DFT results

Ti-substituted InP (F-43m, 3.12% Ti occupancy on the In site, 6.1×10²⁰ cm⁻³) (supercell with periodic neutral dopants, lattice constants from r2SCAN+rVV10 for the undoped host, -42m site, no spin-orbit) was studied in TASK on r2SCAN geometries (remark: not checked against measurements; another form is close in energy, and other methods may prefer it), where its calculated mean energy of the lowest majority-spin Ti d level in the gap above the valence band edge equals 0.82 eV, its calculated bottom of the lowest majority-spin Ti d level in the gap (above the valence band edge) equals 0.80 eV, its calculated upper edge of the lowest majority-spin Ti d impurity band in the gap above the valence band edge equals 0.87 eV, its occupancy of the lowest-energy majority-spin Ti d level within the gap equals 100 % and its share on Ti of the lowest majority-spin Ti d level in the gap equals 78 %.